When rhombohedral intermetallic NiAl5 in R-3c, rhombohedral is calculated with LDA, the theoretical energy gap is 0.00 eV.

We ran PBEsol on Sb3GaAs4 in R3m (on the lattice of In3GaAs4) and found that its near-Fermi-level density of states (DOS, window half-width ≈ 0.2 eV) is 0.403 states/eV per atom.